Computed values

Ta2NbTe4Se2 in P3m1
functional: r²SCAN+rVV10
average Bader charge of Ta: 1.27 e
average Bader charge of Nb: 1.57 e
average Bader charge of Te: -0.62 e
average Bader charge of Se: -0.81 e

Cs3Bi(PO4)2 in P-3m1
functional: r²SCAN
average Bader charge of Cs: 0.88 e
average Bader charge of Bi: 2.19 e
average Bader charge of P: 3.84 e
average Bader charge of O: -1.56 e

Ba3Ti2VO9 in C2/m
functional: r²SCAN+U
average Bader charge of Ba: 1.58 e
average Bader charge of Ti: 2.35 e
average Bader charge of V: 2.20 e
average Bader charge of O: -1.29 e

Rb3Tl3CdBr8 in R-3m
functional: r²SCAN+rVV10
average Bader charge of Rb: 0.84 e
average Bader charge of Tl: 0.68 e
average Bader charge of Cd: 1.10 e
average Bader charge of Br: -0.71 e

KLiHg2F8 in P-1
functional: r²SCAN
average Bader charge of K: 0.90 e
average Bader charge of Li: 0.93 e
average Bader charge of Hg: 1.59 e
average Bader charge of F: -0.63 e

NbFeAl in P-62m
functional: r²SCAN
average Bader charge of Nb: 0.69 e
average Bader charge of Fe: -1.78 e
average Bader charge of Al: 1.09 e

Tl2HgZn2I6 in P-1
functional: r²SCAN+rVV10
average Bader charge of Tl: 0.62 e
average Bader charge of Hg: 0.00 e
average Bader charge of Zn: 0.79 e
average Bader charge of I: -0.47 e

HfZrRh in P4/mmm
functional: r²SCAN
average Bader charge of Hf: 0.82 e
average Bader charge of Zr: 1.01 e
average Bader charge of Rh: -1.64 e

Ba2YBiO6 in C2/m
functional: r²SCAN
average Bader charge of Ba: 1.59 e
average Bader charge of Y: 2.21 e
average Bader charge of Bi: 2.61 e
average Bader charge of O: -1.33 e

rock salt samarium bismuthide
functional: r²SCAN+rVV10
average Bader charge of Sm: 1.56 e
average Bader charge of Bi: -1.56 e

BaCaAg2P2 in P-3m1
functional: r²SCAN
average Bader charge of Ba: 1.34 e
average Bader charge of Ca: 1.46 e
average Bader charge of Ag: -0.18 e
average Bader charge of P: -1.22 e

Cs2Sr2BiSb in P4mm
functional: r²SCAN+rVV10
average Bader charge of Cs: 0.69 e
average Bader charge of Sr: 1.33 e
average Bader charge of Bi: -2.00 e
average Bader charge of Sb: -2.05 e

Sc2CoGeSi in C2/m
functional: r²SCAN
average Bader charge of Sc: 1.53 e
average Bader charge of Co: -0.80 e
average Bader charge of Ge: -1.58 e
average Bader charge of Si: -0.67 e

CaSn(SO4)3 in R3c
functional: r²SCAN
average Bader charge of Ca: 1.72 e
average Bader charge of Sn: 2.77 e
average Bader charge of S: 4.12 e
average Bader charge of O: -1.40 e

LaRhC2 in Cc
functional: r²SCAN
average Bader charge of La: 1.75 e
average Bader charge of Rh: -0.18 e
average Bader charge of C: -0.78 e

Ba8AuAs5 in I-4
functional: r²SCAN+rVV10
average Bader charge of Ba: 1.26 e
average Bader charge of Au: -0.97 e
average Bader charge of As: -1.83 e

V3Ni4P4 in Pm
functional: r²SCAN
average Bader charge of V: 1.22 e
average Bader charge of Ni: -0.05 e
average Bader charge of P: -0.86 e

RbZn2(BO3)Br2 in R32
functional: r²SCAN
average Bader charge of Rb: 0.85 e
average Bader charge of Zn: 1.30 e
average Bader charge of B: 2.42 e
average Bader charge of O: -1.49 e
average Bader charge of Br: -0.70 e

Zr3Ni6As5 in Pmmn
functional: r²SCAN
average Bader charge of Zr: 1.67 e
average Bader charge of Ni: -0.18 e
average Bader charge of As: -0.78 e

Y2Ni4Sn3 in Cmce
functional: r²SCAN
average Bader charge of Y: 1.62 e
average Bader charge of Ni: -0.66 e
average Bader charge of Sn: -0.20 e

La2Cu4Zn3In in P-4m2
functional: r²SCAN
average Bader charge of La: 1.52 e
average Bader charge of Cu: -0.55 e
average Bader charge of Zn: -0.22 e
average Bader charge of In: -0.17 e

BaCr2(P2O7)2 in P-1
functional: r²SCAN+U
average Bader charge of Ba: 1.71 e
average Bader charge of Cr: 2.01 e
average Bader charge of P: 3.88 e
average Bader charge of O: -1.52 e

C12H10Cl3P in C2/c
functional: r²SCAN+rVV10
average Bader charge of C: -0.13 e
average Bader charge of H: 0.08 e
average Bader charge of P: 2.46 e
average Bader charge of Cl: -0.56 e

MgTi5Pt6 in Immm
functional: r²SCAN
average Bader charge of Mg: 1.61 e
average Bader charge of Ti: 1.42 e
average Bader charge of Pt: -1.45 e

WPt3 in Pmmn
functional: r²SCAN
average Bader charge of W: 1.43 e
average Bader charge of Pt: -0.48 e

BaLaAuTe3 in Pnma
functional: r²SCAN+rVV10
average Bader charge of Ba: 1.42 e
average Bader charge of La: 1.73 e
average Bader charge of Au: -0.42 e
average Bader charge of Te: -0.91 e

Ba2LaZn2TaO8 in P4/mmm
functional: r²SCAN
average Bader charge of Ba: 1.58 e
average Bader charge of La: 2.13 e
average Bader charge of Zn: 1.27 e
average Bader charge of Ta: 3.00 e
average Bader charge of O: -1.35 e

YAlGe2 in I4/mmm
functional: r²SCAN
average Bader charge of Y: 1.64 e
average Bader charge of Al: 1.52 e
average Bader charge of Ge: -1.58 e

Ca2MgPd4Ge3 in P-4m2
functional: r²SCAN
average Bader charge of Ca: 1.44 e
average Bader charge of Mg: 1.53 e
average Bader charge of Pd: -0.96 e
average Bader charge of Ge: -0.19 e

Sr2Pt4SnSb3 in P-4m2
functional: r²SCAN
average Bader charge of Sr: 1.45 e
average Bader charge of Pt: -1.10 e
average Bader charge of Sn: 0.55 e
average Bader charge of Sb: 0.32 e

Na3Mn2PaTe6 in C2/m
functional: r²SCAN+rVV10
average Bader charge of Na: 0.85 e
average Bader charge of Mn: 1.04 e
average Bader charge of Pa: 1.94 e
average Bader charge of Te: -1.09 e

Li4CuAl3O8 in R-3m
functional: r²SCAN
average Bader charge of Li: 0.90 e
average Bader charge of Cu: 1.41 e
average Bader charge of Al: 2.58 e
average Bader charge of O: -1.59 e